| Crystal | Symmetry | System | Theory | Result | experiment |
|---|---|---|---|---|---|
| rock-salt scandium antimonide | - | no spin | r²SCAN+rVV10 | density 5.50 g cm⁻³; cohesive energy Ec 4.64 eV/atom; DOS(EF) 0.146 per eV per atom | ScSb (Fm-3m): cohesive energy 774 kJ/mol (heats of formation) |
| Cu2SiSe3 | Cc | - | r2SCAN meta-GGA | density 5.26 g cm⁻³; ΔE vs. competing phases 18 meV per atom; cohesive energy Ec 3.70 eV/atom | density 5.237 g/cm³ (β, monoclinic, X-ray density) |